(001) Hf2La2O5S2 surface [I4/mmm, tetragonal] by r²SCAN -> ionization energy 6.48 eV
(110) TiZrCa2Si2O10 surface [P-1, triclinic] by r²SCAN -> ionization energy 6.82 eV